First-principles data

Sb_Ti defect at a depth of 0.6 Å in Si/Ti-terminated C54-TiSi2(131), c > b > a cell setting, Sb does not stay on the site when relaxed | rev-vdW-DF2 (remark: this method missed its lab check on pure metals) | substitution energy (Sb taken from gaseous SbH3 minus 3/2 H2, Ti returned to solid Ti): 0.60 eV | segregation energy (from the like site 4.6 Å deep, negative if this site is favored): -2.47 eV
reaction Ru(cymene)(chd)* → Ru(cymene)* + chd* on Ru(10-15) precovered with 5.9 O per nm², 1.69 nm² cell, chd: 1,3-cyclohexadiene, cymene: p-cymene | harmonic transition-state theory on optB88-vdW//rev-vdW-DF2 (remark: the same calculation in rev-vdW-DF2 missed its lab check on clean surfaces' barriers; the barrier may be far too high, as the path may not begin at the reactant's lowest pose; the layer rearranges into a higher form than its reference, and a lower one may exist; the search may have missed a lower arrangement of the layer; may be too fast, as any rise to the separated fragments isn't counted) | log10 of the reaction probability per collision from the gas (300 °C, if the layer doesn't block it): 0.0
interstitial C at the Σ11 (113)[1-10] symmetric tilt grain boundary in fluorite CoSi2, one solute atom per 0.94 nm² | PBEsol (remark: not checked against measurements; it's nearly two separate defects in one place; on the faces it's nearly two separate defects; the fracture surfaces are metastable) | Rice-Wang change in the work of separation per solute atom (negative if embrittling) (solute at its most stable site on either fracture surface): -1.41 eV
amorphous phase of Ta2O5, reaction Ta-O + HBr → Ta-Br + H-O of one molecule with one Ta-O bond, a single typical 1.81 Å bond between the attacked Ta (bound to 5 O) and the leaving O (bound to 2 Ta, bond angle 141°) | PBE0-D3(BJ) on r2SCAN+rVV10 geometries (remark: a learned potential made the glass) | computed gap of the cell at Γ (before the molecule comes): 5.52 eV
Rh (rhodium metal) in Fm-3m, no. 225, substitutional-interstitial Ti-O pair (Ti on the Rh site), supercell size: 108 sites | r2SCAN (remark: not checked against measurements; the interaction reaches far, so further shells and periodic images may matter) | binding energy (of the most stable configuration found, positive if they attract): 0.828 eV
polar orthorhombic (Pca21) Hf0.25Zr0.75O2 with Al on 6.25% of the cation sites and compensating vacancies on 1.56% of the O sites, stress-free, one quasi-random Zr23Hf7Al2O63 cell, single domain, axis 1 the long one and 3 along the polarization as counted from fluorite | HSE06 (remark: not checked against measurements; functionals disagree widely) | piezoelectric constant e33: -1.05 C/m²
the reaction CH2CC* → CH2* + C2* on Al-terminated Ni2Al3(10-11) | optB88-vdW//rev-vdW-DF2 (remark: the same calculation in rev-vdW-DF2 missed its lab check) | activation barrier from the adsorbed reactant: 1.22 eV
β-gallium(III) oxide in C2/m, no. 12, complex of a missing Ga atom and a H interstitial, 4-fold O-coordinated Ga site, mean distance 1.84 Å, total magnetic moment 1 μB for q = -1 and 0 μB for q = -2, metastable configuration for q = -1 | r2SCAN (remark: such energies were too low in their lab check) | vertical emission energy if radiative (electron capture at charge -1): 1.20 eV
parallel bilayer of GaSe-type AlTe midway between AbbA BccB and AbbA CaaC stacking, site order: bottom to top, uppercase = anion | HSE06-D3(BJ) on r2SCAN+rVV10 geometries (remark: not checked against measurements; sensitive to the layer spacing, which this method didn't relax) | energy relative to AbbA BccB stacking: 28.04 meV per unit cell
TaTiN2 in I41/amd, no. 141, F interstitial, most stable site, F next to 1 Ti and 2 Ta and 4 N, host N displaced off the lattice sites, F taken from HF with release of H2 | r2SCAN (remark: not checked against measurements; the real crystal is probably full of vacancies, unlike this ideal one) | solution energy (without zero-point energy): 3.92 eV | solution energy (with zero-point energy): 3.88 eV
amorphous indium gallium zinc oxide with an atomic ratio of In:Ga:Zn = 1:1:2, O atom (neighbours Zn at 1.98 Å (which has 4 O), Zn at 1.99 Å (4 O), In at 2.18 Å (6 O), In at 2.18 Å (6 O)), undefected host, quenched structure no. 8, broadening width 1 eV, energies corrected to reproduce the experimental peak in ZnO | r2SCAN with half a core hole (remark: not checked against measurements; a learned potential made the glass) | peak cross-section of the O K-edge absorption (1st of 3 peaks): 0.95 Mb | peak cross-section of the O K-edge absorption (2nd of 3 peaks): 1.02 Mb | peak cross-section of the O K-edge absorption (3rd of 3 peaks): 0.95 Mb
ordered Hf0.5Zr0.5O2 in Pc, no. 7, complex of a La-for-Hf substitution and a Si-for-Hf substitution, polar orthorhombic phase, Hf and Zr in alternate (001) planes, charge 0, spin 1/2, about C1 symmetry, nucleus: O with 1 O at 2.09 Å, 1 Hf at 2.14 Å and 2 Zr at 2.17 to 2.26 Å, with the most spin | PBEsol on HSE06 geometries (remark: a lower, rearranged state exists) | isotropic ¹⁷O hyperfine coupling a: -48.8 MHz | axial ¹⁷O hyperfine coupling b (A∥ = a + 2b): -80.4 MHz | quadrupole coupling eQVzz/h of ¹⁷O: -7.92 MHz | net spin on the atom (in its Voronoi cell): 0.517 electrons
beta-Si3N4 in P63/m, P on Si's site next to interstitial O, net spin 1 μB at charge 0 and 0 μB at charge -1 | DD-r2SCAN (remark: it has rearranged away from the named sites; such values missed their lab check) | emission width at 0 K (electron capture at charge 0): 0.69 eV | emission width at 0 K (hole capture at charge -1): 0.66 eV
amorphous indium gallium zinc oxide with an atomic ratio of In:Ga:Zn = 2:3:1, O atom (bonded to 2 In and 1 Ga; 3.94 Å from the defect) at an O vacancy (charge +2; the missing O was bonded to 1 In and 2 Ga; nearest metals In at 2.0 Å, Ga at 2.3 Å, Ga at 2.5 Å, Ga at 3.5 Å and Ga at 3.7 Å) | HSE06 on r2SCAN geometries (remark: such values missed their lab check; a learned potential made the glass; includes a lasting rearrangement of the glass; the sign means little, as η is near 1) | quadrupole coupling C_Q of ¹⁷O: 2.99 MHz
clean GaAs(110), strained by −3.0% in its plane, reaction AsH3(g) → AsH2* + H* (dissociative adsorption; AsH2 goes to the Ga atom and H to the As atom) at two bonded surface atoms (bare Ga and bare As), 1.27 nm² cell | transition-state theory on HSE06-D3(BJ)//r2SCAN+rVV10 (remark: r2SCAN+rVV10 missed its lab check on barriers) | log10 of the rate of crossing the barrier in s⁻¹ (from the gas at 1 Torr, per free site, 400 °C): -0.8 | log10 of the rate of crossing the barrier in s⁻¹ (from the gas at 1 Torr, per free site, 550 °C): -0.1 | log10 of the rate of crossing the barrier in s⁻¹ (from the gas at 1 Torr, per free site, 700 °C): 0.4 | log10 of the rate constant of crossing the barrier in s⁻¹ (from the adsorbed state, 400 °C): 3.9 | log10 of the rate constant of crossing the barrier in s⁻¹ (from the adsorbed state, 550 °C): 5.5 | log10 of the rate constant of crossing the barrier in s⁻¹ (from the adsorbed state, 700 °C): 6.6
WN (tungsten mononitride) in Pm-3m, no. 221, Sb solute, rich limits from the elemental reference phases or the onset of spontaneous vacancy formation, neglecting secondary compound phases | optB86b-vdW on r2SCAN geometries (remark: not checked against measurements) | equilibrium activation energy of diffusion as an interstitial, from its most stable site (W-rich): 4.91 eV | equilibrium activation energy of diffusion as an interstitial, from its most stable site (N-rich): 5.99 eV
cuprite copper(I) oxide, complex of a Cl-for-O substitution and a missing Cu atom, ground-state configuration in each charge state | HSE06 (remark: one charge would lose its carrier to a band; not checked against measurements) | transition level above valence band (0/-1): 2.06 eV | pressure coefficient of the transition level's height above the valence band (0/-1): -58 meV/GPa | pressure coefficient of the transition level's depth below the conduction band (0/-1): 82 meV/GPa
4H-SiC in P63mc, S on C's site next to Ti on Si's site, in its lowest form at each charge | r2SCAN (remark: not checked against measurements) | lowest principal value of the elastic dipole (positive if it expands the crystal) (charge +1, Fermi level at the valence band top): 7.6 eV | middle principal value of the elastic dipole (positive if it expands the crystal) (charge +1, Fermi level at the valence band top): 26.7 eV | highest principal value of the elastic dipole (positive if it expands the crystal) (charge +1, Fermi level at the valence band top): 28.5 eV
interstitial H near the interface of Si2N2O on Si(001), 2.7 Å into the Si from interface 1, bonded to 1 N at charge +1, bonded to 1 Si at charge -1 | HSE06 (remark: one site in one model) | net spin moment (charge state -1): 0.00 μB | length of the H atom's shortest bond, to Si (charge state -1): 1.600 Å | intrinsic atomic orbital (IAO) charge of the H atom (charge state -1): -0.21 e
clean (-111)-oriented monoclinic ZrO2 surface, Si atom (bonded to O and 3 C) of intact adsorbed SiMe3(OMe), adsorbed at an areal density of 0.75/nm² | r2SCAN ΔSCF on r2SCAN+rVV10 geometries (remark: its lab check passed, but had no case like this; at best metastable, as a reacted form is lower) | core-level Si 2p3/2 binding energy (from the vacuum level of the adsorbate-free surface, calibrated to one measured line): 106.67 eV
gaseous Cr(CO)4(NH3), name: amminetetracarbonylchromium | ωB97M-V without VV10//ωB97X-D3(BJ) | dipole moment: 7.22 D
MgZnO2:Si (Pmc2₁, No. 26) with Si substituting for 3.12% of the Mg (6.6×10²⁰ cm⁻³), ordered alloy, neutral dopants in a periodic supercell, undoped r2SCAN lattice parameters, without SOC | r2SCAN (remark: the same calculation in HSE06 missed its lab check) | optical effective mass along a (undoped host with as many electrons in rigid bands): 0.496 m_e | optical effective mass along b (undoped host with as many electrons in rigid bands): 0.516 m_e | optical effective mass along c (undoped host with as many electrons in rigid bands): 0.505 m_e
hydroxylated m-HfO2(-111) slab with 2.3 singly coordinated and 2.3 bridge-bonded OH groups per nm² of surface, surface Hf atom (bonded to 6 O, and to N of the adsorbate; 1.7 Å below the adsorbate-free surface's top heavy atom) beside intact adsorbed NH, adsorbed at an areal density of 0.76/nm² | HSE06 ΔSCF on r2SCAN+rVV10 geometries (remark: its lab check passed, but had no case like this; its calibration, in a metal, may not carry over; less sure for a transition metal in a compound) | core-level Hf 4f7/2 binding energy (from the vacuum level of the adsorbate-free surface, calibrated to one measured line): 21.22 eV
clean, dimerized Si0.5Ge0.5(100) with p(2x2) dimer buckling, C atom (in C4H12NSi; bonded to 3 H and N; one of 2 alike) of reacted SiMe2(NMe2)2 (split into C4H12NSi (on Ge and Si) and C2H6N (on Si)), adsorbed at an areal density of 0.82/nm² | r2SCAN ΔSCF on r2SCAN+rVV10 geometries (remark: not checked against measurements; one random arrangement of the alloy; other products may be lower) | core-level C 1s binding-energy shift (relative to C bonded to 3 H and N in gaseous SiMe2(NMe2)2): -0.07 eV